r²SCAN run on HfO2 (Pca21), -2% biaxial strain in the (100) plane finished: longest distance from Hf to its first shell of neighbours = 2.219 Å, strain normal to the (100) plane = 1.350 %
HSE06+D3 run on Hf2 S1 Se5 Zr1 (Cm), (001) biaxial strain, ε = +2% finished: longest distance from Hf to its first shell of neighbours = 2.684 Å, strain normal to the (001) plane = -0.774 %
r²SCAN run on HfIrCu (Cmcm) finished: longest distance from Hf to its first shell of neighbours = 3.355 Å
r²SCAN run on Hf1 O4 Zr1 (Cmmm) finished: longest distance from Hf to its first shell of neighbours = 2.088 Å